monoclinic InGa$_2$As$_3$ (space group Cc)
functional: r²SCAN
density ρ: 5.41 g cm⁻³
signed distance to the hull of all other phases (positive above): 12 meV/atom
cohesive energy: 3.20 eV/atom

triclinic AgBrF$_5$ (space group P$\bar{1}$)
functional: r2SCAN+D4
density ρ: 4.23 g cm⁻³
signed distance to the hull of all other phases (positive above): 22 meV/atom